LDA gives Sr4PBiSe [I4mm] a volume of 35.0 Å³/atom. PET-OMAD-S (machine-learned potential) gives Sn2CdPbSe4 [P2/m] a shear modulus (Hill average) of 20.68 GPa, a Young's modulus (Hill average) of 55.10 GPa, a Poisson's ratio (Hill average) of 0.332, a longitudinal speed of sound in a polycrystal of 3.425 km/s, a transverse speed of sound in a polycrystal of 1.718 km/s and an elastic Debye temperature of 194.0 K. r2SCAN+D3(BJ) gives C6H18B3Cl6N3Ge3 [R3c] (lattice fixed to that of C6H18B3Cl6N3Si3) a mean distance to the nearest neighbour of 1.335 Å and a mean distance from the Ge site to its 4 nearest neighbours of 2.053 Å. MACE-MPA-0 (machine-learned potential) predicts that Al2PtCo3Ir2 [Pmmm] has a volume of 13.1 Å³/atom.